First-principles data

r2SCAN ΔSCF on r2SCAN+rVV10 geometries predicts that a surface Ga atom (bonded to 3 O, and to C of the adsorbate; 1.9 Å below the adsorbate-free surface's top heavy atom) beside intact adsorbed hexafluorobutadiene on pristine surface of amorphous InGaZnO4 (surface coverage 0.86 nm⁻²) (remark: its lab check passed, but had no case like this; one small patch, and a learned potential made the glass; its calibration, in a metal, may not carry over; a bond of the surface opens) has a Ga 2p3/2 BE (vs. E_vac of the adsorbate-free surface, one-point calibration to experiment) of 1122.87 eV.